Relaxed structures from a DFT study of Li on Ga's site at the threading screw (c-type) dislocation in GaN (P63mc)

They can include metastable forms and reference structures, such as a clean host or a free molecule. Learned potentials proposed many of the starting structures, and made any amorphous part.

The defect in the dipole's cell (Ga335LiN336, charge -2), relaxed in r2SCAN:
672
Lattice="17.5781 -19.2567 2.5678 20.6375 19.2567 -2.5087 0 0 10.3674" pbc="T T T"
N 15.421 13.263 -1.37
N 16.981 10.519 -1.328
N 23.316 10.566 -1.305
N 24.901 13.329 -1.286
N 20.145 10.55 -1.237
N 18.56 13.307 -1.167
N 21.729 13.324 -1.148
N 23.303 16.092 -0.975
Ga 13.754 8.698 -0.91
Ga 26.527 8.725 -0.899
N 20.136 16.081 -0.92
Ga 15.361 11.437 -0.782
Ga 15.348 5.949 -0.66
Ga 24.921 5.993 -0.706
Ga 16.949 8.697 -0.679
Ga 23.331 8.729 -0.676
Ga 24.929 11.475 -0.732
Ga 20.14 8.715 -0.6
Ga 18.541 11.459 -0.605
Ga 21.733 11.471 -0.591
Ga 18.547 5.959 -0.519
Ga 21.739 5.972 -0.533
Ga 16.944 14.209 -0.541
Ga 23.324 14.221 -0.498
Ga 20.131 14.213 -0.439
Ga 16.956 3.212 -0.339
Ga 20.15 3.219 -0.306
N 4.252 3.239 -0.239
Ga 18.532 16.959 -0.206
Ga 21.711 16.965 -0.203
Ga 12.198 0.464 0.018
Ga 15.384 0.467 -0.018
Ga 18.568 0.467 -0.02
N 32.839 3.251 0.038
N 7.496 3.229 0.065
N 9.266 0.389 0.236
Ga 2.634 2.287 0.248
Ga 5.829 2.286 0.363
Ga 34.458 2.266 0.423
N 28.335 -3.19 0.519
Ga 13.826 -2.284 0.475
N 9.053 5.947 0.506
N 31.232 5.97 0.475
Ga 26.624 -2.301 0.558
Li 29.753 -0.011 0.624
N 29.589 3.219 0.625
Ga 31.287 2.26 0.712
N 10.62 8.698 0.7
N 29.659 8.737 0.729
Ga 24.989 -5.024 0.759
N 8.952 -3.146 0.778
N 10.74 3.214 0.811
N 7.434 -5.925 0.921
Ga 12.244 -5.025 0.905
Ga 10.636 -2.243 0.937
Ga 9.051 2.387 0.877
Ga 7.394 5.032 0.878
Ga 32.877 5.021 0.864
N 28.065 5.981 0.906
N 12.222 5.943 0.974
N 13.794 8.692 1.046
Ga 10.652 -7.774 1.139
Ga 26.572 -7.782 1.077
N 26.487 8.74 1.057
Ga 28.173 -5.008 1.189
N 31.501 -3.255 1.18
N 24.886 5.986 1.247
Ga 8.986 7.779 1.153
N 15.401 11.423 1.171
N 24.901 11.501 1.224
N 5.82 -3.164 1.324
N 27.888 0.519 1.323
N 26.456 3.256 1.28
Ga 29.706 5.01 1.302
N 15.372 5.919 1.297
N 16.969 8.681 1.275
N 23.308 8.734 1.277
N 18.556 11.466 1.349
Ga 9.065 -4.986 1.363
N 13.799 3.137 1.435
Ga 10.584 5.026 1.394
N 18.552 5.932 1.436
N 21.725 5.954 1.421
N 20.138 8.71 1.354
N 21.725 11.486 1.363
N 16.978 14.225 1.415
Ga 7.481 -7.774 1.496
Ga 29.747 -7.792 1.459
Ga 12.164 7.789 1.541
Ga 28.118 7.803 1.533
N 20.139 14.239 1.515
N 23.311 14.255 1.458
N 34.558 -3.181 1.568
N 16.969 3.165 1.617
N 20.147 3.18 1.649
N 23.317 3.192 1.558
Ga 31.373 -5.076 1.711
Ga 29.92 -2.314 1.676
N 7.17 -0.37 1.671
Ga 13.757 10.538 1.658
Ga 26.524 10.566 1.712
Ga 5.879 -5.032 1.789
N 4.179 -0.391 1.819
N 24.913 0.41 1.845
Ga 28.095 2.303 1.759
Ga 26.519 5.09 1.786
Ga 15.348 7.784 1.842
Ga 24.926 7.824 1.833
N 18.544 16.996 1.751
N 21.714 17.003 1.753
Ga 7.399 -2.252 1.895
N 1.057 -0.41 1.875
N 33.1 -0.374 1.916
N 15.409 0.395 1.937
N 18.577 0.417 1.936
N 21.749 0.424 1.919
Ga 13.752 5.029 1.867
Ga 16.955 10.523 1.905
Ga 23.331 10.566 1.926
Ga 15.375 13.244 1.872
Ga 24.928 13.319 1.943
N 36.149 -0.413 1.955
N 12.251 0.293 1.973
Ga 23.339 5.061 2.047
Ga 18.548 7.789 1.994
Ga 21.739 7.807 1.989
Ga 20.139 10.55 1.994
Ga 12.229 2.222 2.052
Ga 16.951 5.042 2.089
Ga 20.148 5.049 2.141
Ga 18.538 13.294 2.064
Ga 21.73 13.307 2.082
Ga 4.253 -2.28 2.2
N 20.197 -2.331 2.229
Ga 32.941 -2.27 2.201
N 30.22 -0.539 2.224
Ga 24.942 2.312 2.187
N 2.63 2.353 2.205
N 15.409 -16.023 2.335
N 18.617 -16.022 2.269
N 17.01 -2.338 2.262
N 23.39 -2.336 2.282
Ga 8.81 0.347 2.313
Ga 15.381 2.289 2.308
Ga 21.753 2.305 2.35
N 5.811 2.38 2.313
Ga 20.118 16.047 2.309
Ga 23.319 16.059 2.253
N 13.835 -2.36 2.427
Ga 18.564 2.299 2.374
N 34.477 2.353 2.389
N 17.006 -13.288 2.515
N 20.214 -13.286 2.519
N 18.608 -5.075 2.47
N 21.803 -5.072 2.509
N 26.62 -2.345 2.521
N 18.608 -10.55 2.609
N 17.009 -7.814 2.626
N 20.209 -7.812 2.609
N 15.416 -5.081 2.577
Ga 26.592 -0.395 2.559
Ga 2.617 0.462 2.608
Ga 5.724 0.474 2.595
N 13.799 -13.28 2.665
N 23.425 -13.293 2.697
N 15.405 -10.55 2.688
N 21.814 -10.55 2.685
N 23.409 -7.809 2.746
N 25 -5.064 2.712
Ga 13.845 -0.459 2.746
Ga 17.002 -0.454 2.683
Ga 20.175 -0.449 2.667
Ga 23.355 -0.441 2.655
Ga 37.695 0.455 2.699
N 31.285 2.41 2.678
Ga 17.016 -16.974 2.827
N 13.812 -7.816 2.794
Ga 34.588 0.448 2.752
Ga 31.61 0.514 2.8
N 8.967 2.273 2.833
N 7.424 5.06 2.832
N 32.861 5.089 2.822
N 25.013 -10.561 2.917
N 12.201 -10.536 2.912
N 12.232 -5.09 2.858
N 10.681 -2.419 2.898
N 26.593 -7.823 3.033
Ga 18.613 -3.204 2.957
Ga 21.797 -3.195 2.977
Ga 4.206 3.213 2.988
Ga 15.417 -14.229 3.141
Ga 18.607 -14.223 3.073
N 10.611 -7.769 3.097
N 28.178 -5.122 3.137
Ga 15.442 -3.212 3.057
Ga 24.993 -3.161 3.124
Ga 10.72 -0.534 3.107
N 9.032 7.766 3.111
Ga 21.793 -14.222 3.156
Ga 17.015 -11.474 3.243
Ga 20.201 -11.467 3.244
Ga 17.026 -5.963 3.195
Ga 20.206 -5.955 3.167
Ga 15.43 -8.723 3.341
Ga 18.612 -8.715 3.254
Ga 21.796 -8.709 3.318
Ga 23.389 -5.943 3.291
N 9.011 -4.989 3.325
Ga 7.379 3.181 3.278
Ga 32.894 3.209 3.277
N 29.646 5.013 3.263
Ga 13.828 -11.473 3.393
Ga 23.383 -11.47 3.405
N 29.787 -7.81 3.416
Ga 13.852 -5.977 3.38
Ga 12.302 -3.241 3.361
N 10.628 4.972 3.356
Ga 24.97 -8.719 3.536
N 7.436 -7.751 3.453
N 12.205 7.753 3.499
N 28.073 7.791 3.49
Ga 12.238 -8.71 3.57
Ga 26.542 -5.972 3.6
N 29.873 -2.675 3.575
N 13.79 10.53 3.614
Ga 10.649 -11.475 3.679
Ga 10.655 -5.936 3.726
N 31.436 -5.131 3.661
N 5.847 -4.978 3.748
Ga 28.143 -3.296 3.717
N 27.985 2.243 3.709
N 26.465 5.053 3.739
Ga 8.981 5.929 3.731
Ga 31.29 5.932 3.699
N 26.49 10.565 3.668
Ga 29.695 3.143 3.836
N 13.796 4.987 3.825
N 15.377 7.765 3.798
N 24.896 7.81 3.787
N 15.375 13.305 3.823
Ga 9.065 -8.697 3.899
Ga 28.15 -8.713 3.874
N 7.43 -2.17 3.855
N 18.554 7.78 3.947
N 21.725 7.798 3.943
Ga 10.575 8.707 3.928
N 16.967 10.536 3.858
N 20.138 10.556 3.947
N 23.313 10.568 3.88
N 24.897 13.33 3.899
Ga 29.747 -5.964 4.049
Ga 9.079 -3.166 3.984
Ga 29.798 -0.773 4.05
N 12.241 2.178 3.998
Ga 10.566 3.141 4.003
N 16.966 5.013 4.043
N 23.305 5.043 4.001
Ga 29.705 8.712 3.956
N 18.542 13.32 4.019
N 21.72 13.329 4.037
Ga 7.479 -5.931 4.148
N 24.87 2.284 4.142
N 20.139 5.028 4.095
Ga 28.126 5.949 4.134
N 32.963 -2.262 4.155
N 4.256 -2.232 4.157
Ga 12.156 5.937 4.201
N 23.291 16.095 4.21
N 15.381 2.247 4.262
N 18.555 2.265 4.328
N 21.723 2.274 4.304
Ga 13.751 8.707 4.273
Ga 26.528 8.72 4.284
N 20.108 16.09 4.265
Ga 15.344 11.464 4.403
Ga 31.386 -3.341 4.46
Ga 5.895 -3.176 4.549
N 5.851 0.535 4.528
Ga 26.522 3.233 4.482
Ga 15.346 5.953 4.523
Ga 24.926 5.984 4.477
Ga 16.942 8.707 4.505
Ga 23.331 8.729 4.508
Ga 24.927 11.475 4.452
N 16.969 -0.492 4.637
N 20.144 -0.486 4.62
N 23.292 -0.49 4.606
N 26.391 -0.483 4.551
N 2.649 0.502 4.561
Ga 21.737 5.977 4.65
Ga 20.136 8.721 4.584
Ga 18.532 11.468 4.579
Ga 21.729 11.474 4.593
Ga 16.921 14.227 4.642
N 13.773 -0.508 4.702
N 34.5 0.478 4.711
N 37.679 0.492 4.654
Ga 13.744 3.203 4.657
Ga 18.544 5.964 4.665
Ga 20.119 14.22 4.746
Ga 23.318 14.223 4.686
N 17.025 -16.912 4.785
Ga 34.5 -3.215 4.785
Ga 28.036 0.45 4.795
N 31.328 0.452 4.756
Ga 16.954 3.214 4.844
Ga 23.334 3.237 4.785
N 18.59 -3.231 4.912
N 21.787 -3.231 4.933
Ga 7.506 -0.404 4.911
N 4.252 3.24 4.945
Ga 20.147 3.223 4.877
N 18.611 -14.172 5.028
N 15.388 -3.234 5.013
Ga 18.492 16.964 4.985
Ga 21.693 16.967 4.982
N 15.415 -14.171 5.098
N 21.805 -14.167 5.11
N 17.001 -5.969 5.149
N 20.205 -5.969 5.121
N 24.983 -3.235 5.08
Ga 1.056 -0.461 5.11
Ga 4.258 -0.449 5.055
N 10.464 -0.406 5.089
Ga 21.736 0.478 5.146
Ga 24.884 0.504 5.054
N 17.009 -11.44 5.198
N 20.21 -11.439 5.198
N 18.608 -8.705 5.207
N 23.411 -5.971 5.248
Ga 32.874 -0.495 5.214
Ga 36.085 -0.476 5.202
Ga 12.197 0.464 5.202
Ga 15.383 0.468 5.165
Ga 18.565 0.47 5.164
N 7.496 3.23 5.25
N 32.805 3.201 5.236
N 13.808 -11.438 5.349
N 15.404 -8.705 5.296
N 21.812 -8.708 5.272
N 13.794 -5.964 5.337
N 12.165 -3.207 5.325
N 23.411 -11.451 5.36
N 9.263 0.388 5.421
Ga 2.633 2.288 5.433
Ga 18.609 -16.048 5.499
N 12.199 -8.702 5.527
N 25.013 -8.723 5.493
Ga 17.004 -2.285 5.491
Ga 20.19 -2.281 5.458
Ga 23.374 -2.268 5.51
Ga 5.829 2.287 5.547
Ga 15.431 -16.051 5.562
N 10.609 -11.464 5.637
N 26.611 -5.968 5.56
Ga 34.453 2.257 5.61
Ga 17.015 -13.3 5.746
Ga 20.196 -13.295 5.749
N 10.591 -5.935 5.686
Ga 18.609 -5.037 5.7
Ga 21.796 -5.031 5.738
N 28.211 -3.196 5.662
Ga 13.824 -2.283 5.659
Ga 26.546 -2.27 5.708
N 9.053 5.95 5.691
N 31.233 5.961 5.657
Ga 18.608 -10.545 5.84
N 28.197 -8.729 5.832
Ga 20.204 -7.788 5.839
Ga 15.424 -5.04 5.807
N 29.604 3.184 5.8
Ga 13.836 -13.3 5.898
Ga 23.378 -13.301 5.924
Ga 15.424 -10.548 5.919
Ga 21.794 -10.542 5.914
N 9.021 -8.699 5.855
Ga 17.017 -7.793 5.857
Ga 24.977 -5.017 5.942
Ga 31.261 2.126 5.911
N 10.621 8.706 5.884
N 29.66 8.73 5.913
Ga 13.832 -7.795 6.024
Ga 23.39 -7.785 5.975
N 29.782 -5.95 6.008
N 8.949 -3.146 5.963
N 10.74 3.215 5.995
Ga 12.237 -10.551 6.139
Ga 24.98 -10.551 6.146
N 7.431 -5.925 6.105
Ga 12.243 -5.025 6.089
Ga 10.634 -2.244 6.122
Ga 9.051 2.387 6.061
Ga 7.395 5.034 6.062
Ga 32.863 4.988 6.051
N 28.073 5.96 6.09
N 12.222 5.946 6.158
N 13.794 8.7 6.229
N 26.49 8.731 6.24
Ga 10.65 -7.774 6.324
Ga 26.567 -7.777 6.265
Ga 8.989 7.784 6.337
Ga 28.143 -4.974 6.389
N 31.36 -3.155 6.38
N 26.472 3.195 6.446
N 24.896 5.967 6.432
N 15.395 11.446 6.354
N 24.903 11.497 6.407
Ga 9.063 -4.986 6.548
N 5.815 -3.164 6.508
Ga 29.719 4.989 6.474
N 15.372 5.922 6.48
N 16.966 8.689 6.458
N 20.138 8.711 6.537
N 23.313 8.727 6.461
N 18.554 11.471 6.533
N 21.726 11.484 6.546
Ga 29.739 -7.774 6.639
N 13.799 3.139 6.618
Ga 10.584 5.027 6.577
N 18.551 5.934 6.619
N 21.727 5.952 6.605
N 16.979 14.243 6.596
N 23.312 14.253 6.641
Ga 7.479 -7.774 6.68
N 34.5 -3.156 6.745
N 23.323 3.189 6.744
Ga 12.165 7.793 6.724
Ga 28.12 7.79 6.713
N 20.14 14.241 6.698
Ga 29.715 -2.121 6.815
N 28.115 0.397 6.783
N 16.969 3.167 6.801
N 20.148 3.18 6.833
Ga 13.758 10.547 6.841
Ga 31.314 -5.007 6.908
N 7.164 -0.37 6.856
Ga 28.121 2.314 6.898
Ga 26.528 5.057 6.948
Ga 26.525 10.561 6.895
N 18.551 17.001 6.936
N 21.718 17.003 6.936
Ga 5.876 -5.032 6.974
N 4.164 -0.39 7.005
N 24.913 0.421 7.016
Ga 15.348 7.787 7.025
Ga 24.931 7.812 7.013
Ga 15.365 13.278 7.046
Ga 7.395 -2.252 7.08
N 1.017 -0.407 7.064
N 15.409 0.396 7.121
N 18.578 0.418 7.12
N 21.75 0.423 7.103
Ga 13.753 5.031 7.05
Ga 16.95 10.533 7.086
Ga 23.333 10.562 7.109
Ga 24.929 13.317 7.125
N 32.768 -0.354 7.179
N 36.042 -0.405 7.154
N 12.25 0.293 7.157
Ga 12.229 2.223 7.236
Ga 23.34 5.058 7.231
Ga 18.546 7.792 7.177
Ga 21.739 7.806 7.173
Ga 20.138 10.552 7.177
Ga 18.535 13.3 7.246
N 29.302 -0.266 7.309
Ga 16.951 5.043 7.272
Ga 20.148 5.05 7.325
Ga 21.731 13.306 7.265
Ga 4.245 -2.28 7.385
N 17.01 -2.338 7.446
N 20.196 -2.331 7.414
Ga 32.862 -2.265 7.407
Ga 24.941 2.306 7.382
N 2.619 2.351 7.388
Ga 23.321 16.058 7.436
N 15.403 -16.028 7.519
N 18.615 -16.022 7.454
N 23.392 -2.335 7.469
Ga 8.806 0.346 7.498
Ga 15.381 2.289 7.492
Ga 21.753 2.305 7.532
N 5.806 2.38 7.496
Ga 20.122 16.049 7.492
N 13.835 -2.361 7.611
Ga 18.565 2.299 7.558
N 34.428 2.343 7.564
N 17.003 -13.29 7.701
N 20.213 -13.286 7.704
N 18.608 -5.075 7.654
N 21.804 -5.072 7.693
N 26.605 -2.377 7.663
Ga 26.515 -0.475 7.719
N 18.607 -10.551 7.793
N 17.008 -7.816 7.811
N 20.209 -7.812 7.793
N 15.416 -5.082 7.761
Ga 23.355 -0.442 7.836
Ga 2.594 0.461 7.791
Ga 5.715 0.474 7.779
N 13.79 -13.296 7.854
N 23.426 -13.29 7.881
N 15.402 -10.556 7.873
N 21.814 -10.55 7.869
N 23.41 -7.808 7.93
N 25.001 -5.062 7.899
Ga 13.845 -0.459 7.93
Ga 17.003 -0.454 7.866
Ga 20.176 -0.449 7.85
Ga 34.398 0.435 7.921
Ga 37.631 0.451 7.881
N 31.177 2.342 7.886
Ga 17.013 -16.976 8.013
N 13.811 -7.818 7.978
N 12.232 -5.091 8.042
N 8.965 2.272 8.016
N 7.423 5.059 8.016
N 32.833 5.051 8.005
N 25.017 -10.552 8.102
N 12.2 -10.541 8.095
Ga 18.613 -3.204 8.141
N 10.68 -2.42 8.082
N 26.604 -7.795 8.221
Ga 15.442 -3.212 8.241
Ga 21.8 -3.194 8.16
Ga 30.985 0.406 8.166
Ga 4.199 3.211 8.171
Ga 15.414 -14.235 8.33
Ga 18.606 -14.223 8.258
Ga 21.794 -14.22 8.34
N 10.611 -7.772 8.281
Ga 25.011 -3.167 8.319
Ga 10.718 -0.534 8.29
N 9.033 7.764 8.295
Ga 17.014 -11.476 8.428
Ga 20.201 -11.467 8.428
Ga 18.612 -8.716 8.438
Ga 17.026 -5.965 8.379
Ga 20.208 -5.954 8.35
N 28.207 -5.04 8.35
Ga 32.825 3.145 8.444
N 29.633 5.032 8.439
Ga 15.428 -8.726 8.526
Ga 21.798 -8.708 8.502
Ga 23.393 -5.943 8.475
N 9.012 -4.991 8.509
Ga 12.302 -3.242 8.545
Ga 7.376 3.18 8.461
N 10.628 4.971 8.539
Ga 13.823 -11.483 8.578
Ga 23.386 -11.465 8.589
N 7.436 -7.754 8.637
N 29.79 -7.793 8.597
Ga 13.852 -5.978 8.564
Ga 24.98 -8.705 8.718
N 29.952 -2.347 8.708
N 12.206 7.749 8.682
N 28.071 7.799 8.671
Ga 12.238 -8.713 8.754
Ga 26.571 -5.931 8.782
N 13.799 10.518 8.798
Ga 10.65 -11.483 8.863
Ga 10.656 -5.938 8.909
N 31.423 -5.063 8.851
N 5.848 -4.98 8.932
Ga 28.319 -3.178 8.915
N 27.972 2.3 8.869
N 26.462 5.061 8.906
Ga 8.98 5.927 8.914
Ga 31.287 5.932 8.883
N 26.491 10.566 8.85
N 7.432 -2.172 9.038
Ga 29.688 3.19 9.038
N 13.797 4.985 9.008
N 15.381 7.759 8.981
N 24.897 7.811 8.968
Ga 9.065 -8.702 9.082
Ga 28.155 -8.702 9.057
N 18.56 7.773 9.13
N 21.729 7.793 9.126
Ga 10.575 8.702 9.111
Ga 29.705 8.714 9.139
Ga 29.76 -5.946 9.232
Ga 9.08 -3.167 9.167
N 12.242 2.178 9.181
Ga 10.566 3.14 9.187
N 16.968 5.01 9.227
N 23.309 5.035 9.186
Ga 7.479 -5.934 9.332
N 4.258 -2.233 9.34
N 24.886 2.267 9.341
N 20.142 5.023 9.278
Ga 28.12 5.965 9.318
N 32.993 -2.219 9.354
N 15.382 2.246 9.446
Ga 12.156 5.934 9.385
N 18.557 2.262 9.512
N 21.727 2.268 9.486
Ga 31.349 -3.217 9.605
Ga 5.897 -3.177 9.732
N 26.372 -0.572 9.652
N 2.651 0.502 9.742
N 5.853 0.535 9.71
Ga 26.489 3.292 9.702
N 16.972 -0.493 9.821
N 20.15 -0.489 9.804
N 23.301 -0.497 9.791
N 37.682 0.496 9.832
Ga 13.745 3.201 9.841
N 13.774 -0.509 9.886
N 34.505 0.51 9.861
Ga 27.719 0.693 9.877
N 17.001 -16.916 9.969
Ga 34.503 -3.201 9.98
Ga 23.334 3.228 9.972
N 18.595 -3.231 10.096
N 21.801 -3.232 10.117
Ga 7.508 -0.404 10.093
N 31.284 0.563 10.054
N 18.604 -14.177 10.212
N 15.39 -3.234 10.197
Ga 4.259 -0.45 10.236
N 15.401 -14.186 10.284
N 21.802 -14.168 10.293
N 17.002 -5.971 10.333
N 20.208 -5.969 10.305
N 25.031 -3.232 10.286
Ga 1.056 -0.459 10.287
N 10.466 -0.405 10.271
Ga 32.857 -0.43 10.339
Ga 21.741 0.473 10.333
Ga 24.889 0.469 10.263
N 17.005 -11.446 10.382
N 20.208 -11.441 10.381
N 18.607 -8.707 10.391
N 23.418 -5.971 10.432
Ga 36.076 -0.461 10.364
N 13.8 -11.453 10.533
N 23.411 -11.451 10.543
N 15.402 -8.711 10.48
N 21.813 -8.708 10.456
N 13.795 -5.966 10.52
N 12.167 -3.207 10.509
Ga 20.198 -2.284 10.641
Ga 15.395 -16.072 10.745
Ga 18.593 -16.054 10.681
N 12.2 -8.705 10.71
N 25.016 -8.722 10.675
N 26.628 -5.966 10.741
Ga 17.008 -2.286 10.675
Ga 23.395 -2.278 10.694
N 10.609 -11.465 10.82
Ga 17.004 -13.309 10.929
Ga 20.191 -13.299 10.932
N 10.592 -5.935 10.869
Ga 18.611 -5.038 10.883
Ga 21.8 -5.033 10.922
Ga 18.604 -10.549 11.023
N 9.023 -8.698 11.038
N 28.202 -8.733 11.015
Ga 17.016 -7.796 11.04
Ga 20.204 -7.79 11.023
Ga 15.426 -5.041 10.991
Ga 13.815 -13.323 11.076
Ga 23.376 -13.302 11.107
Ga 15.418 -10.557 11.101
Ga 21.792 -10.544 11.098
Ga 13.832 -7.796 11.208
Ga 23.392 -7.787 11.159
N 29.815 -5.974 11.191
Ga 12.236 -10.554 11.322
Ga 24.98 -10.552 11.328
